Simulation summary

Au2Al3 (P-3m1, no. 164) / WC / DOS within ~0.2 eV of E_F 0.283 states/eV per atom
Na2MoBr6 (R-3, no. 148), -3% strain applied along the [11-20] axis / rVV10 (remark: without LO-TO splitting) / top zone-centre optical mode 223 cm-1